First-principles data

Compound; Symmetry; Theory; Result
C6H14Mn2N2O10P2; P21/c, monoclinic; r²SCAN+rVV10; "maximum spin moment within an atomic sphere 4.14 μB; energy change from the most favourable altermagnetic order to the most favourable competing order -7.3 meV per magnetic atom"
LiBaCeTe3; Cmcm; r²SCAN+rVV10; "maximum spin moment within an atomic sphere 1.04 μB; energy change from the most favourable altermagnetic order to the most favourable competing order -0.7 meV per magnetic atom"
Na3Ce3SnS8; R-3m, rhombohedral; r²SCAN+rVV10; maximum spin moment within an atomic sphere 0.88 μB
TiMn2AlC2; P63/mmc, hexagonal; DFT (r2SCAN); "maximum spin moment within an atomic sphere 2.08 μB; average spin splitting within 1 eV below the valence band maximum 0.019 eV; avg. spin splitting (CBM to CBM + 1 eV) 0.010 eV; maximal spin polarization P of the charge current 0.0 %; energy change from the most favourable altermagnetic order to the most favourable competing order 35 meV per magnetic atom"
RbGdHgS3; Cmcm, orthorhombic; r²SCAN+rVV10; "maximum spin moment within an atomic sphere 6.96 μB; energy change from the most favourable altermagnetic order to the most favourable competing order -1.3 meV per magnetic atom"
BaOs2O6; P-31m; DFT (r2SCAN); maximum spin moment within an atomic sphere 1.16 μB
V12FePt3; Pmmm; DFT (r2SCAN); maximum spin moment within an atomic sphere 1.93 μB
D03 vanadium-gallium; -; DFT (r2SCAN); maximum spin moment within an atomic sphere 1.84 μB